First-principles data

With r²SCAN+rVV10, we obtain for In/Ta co-substituted rutile TiO2 (2 In and 2 Ta per 8 f.u., each replacing one Ti) (lowest arrangement found, stress-free, space group Ima2) (remark: not checked against measurements) a Ta-site ECoN of 5.9, a largest deviation of Ta from its ideal lattice site of 0.12 Å, an average In bond length of 2.137 Å, a minimum In bond distance d_min of 2.130 Å, an In-site ECoN of 6 and a largest deviation of In from its ideal lattice site of 0.01 Å.